a freestanding (-101)-oriented monoclinic HfO2 (P21/c) thin film with a thickness of 8 cation layers (2 O per face in a 35 Å² surface unit cell, each replaced with 2 F) was studied in one-shot HSE06 on r²SCAN+rVV10 orbitals and geometries (remark: not checked against measurements; the k-mesh can miss a band edge), where its electron affinity E_vac − EC (bulk EC, avg. of both faces) equals 4.25 eV.
a freestanding (010)-oriented monoclinic ZrO2 (P21/c) thin film with a thickness of 7 cation layers (zero adsorbate coverage) was studied in one-shot HSE06 on r²SCAN+rVV10 orbitals and geometries (remark: not checked against measurements; the k-mesh can miss a band edge), where its electron affinity E_vac − EC (bulk EC, avg. of both faces) equals 3.50 eV.
Within HSE06 on r²SCAN+rVV10 geometries, a freestanding (001)-oriented monoclinic Hf0.5Zr0.5O2 (P21/c) thin film with a thickness of 6 cation layers (layered Hf/Zr ordering, 2 adsorbed HF per face, 27 Å² surface cell) (remark: not checked against measurements; sensitive to the arrangement of H; the k-mesh can miss a band edge) is found to have an EA (bulk band edge, higher-vacuum-level surface) of 3.38 eV and a bulk-referenced electron affinity (lower-vacuum-level side) of 2.08 eV.